DFT results

crystal, symmetry, case, functional, result
niobium disilicide (NbSi₂), P6₂22, diffusion of interstitial Fe, PBEsol on r2SCAN geometries, magnetic moment of Fe in the lowest-energy state 0 Bohr magnetons
elemental tantalum (Ta), Im3̄m, substitutional Fe (FeTa), PBEsol on r2SCAN geometries, local magnetic moment on Fe 0 Bohr magnetons